Calculated properties

LiInS2 (11-20) surface in R3m, rhombohedral, 7.5 Å film; HSE06@PBE; electron affinity 3.6 eV